r²SCAN gives hexagonal RuOsB$_{2}$ [#187] a net magnetic moment of 0.00 μB/atom. r2SCAN+rVV10 predicts that Cs2H [P-3m1] has a net magnetic moment of 0.00 μB/atom. r2SCAN+rVV10 gives HfW2O2Se4 [P-3m1] a net magnetic moment of 0.00 μB/atom. r²SCAN predicts that HoMo15C8 [P1] (remark: 4f moments left out) has a net magnetic moment of 0.00 μB/atom. r2SCAN+rVV10 predicts that Al2Cr2O9 [P-3m1] has a net magnetic moment of 0.00 μB/atom. r²SCAN predicts that orthorhombic Hf$_{5}$In$_{2}$B$_{8}$ [#71] has a net magnetic moment of 0.00 μB/atom. revTPSS gives Ni4Ga2AlSi4P [P-42m] a net magnetic moment of 0.00 μB/atom. r2SCAN+rVV10 gives monoclinic LiSr$_{10}$Au$_{3}$O$_{15}$ [#8] a net magnetic moment of 0.00 μB/atom. r2SCAN+rVV10 gives CuSbN2F6 [Pnma] a net magnetic moment of 0.00 μB/atom. r²SCAN predicts that cubic CsCo$_{4}$As$_{12}$ [#204] has a net magnetic moment of 0.06 μB/atom. r²SCAN gives cubic Y$_{15}$ThN$_{16}$ [#229] a net magnetic moment of 0.00 μB/atom. r²SCAN gives hexagonal MnCuGe [#189] a net magnetic moment of 1.29 μB/atom. r²SCAN gives orthorhombic Mn$_{4}$Rh$_{3}$Te$_{4}$ [#25] (remark: the magnetic order is undecided) a net magnetic moment of 0.83 μB/atom. r²SCAN gives Ra7Ba25O32 [Pm-3m] a net magnetic moment of 0.00 μB/atom. r²SCAN gives orthorhombic antiperovskite Ca$_{3}$GeO [#62] a net magnetic moment of 0.00 μB/atom. r²SCAN predicts that hexagonal AcInO$_{3}$ [#185] has a net magnetic moment of 0.00 μB/atom.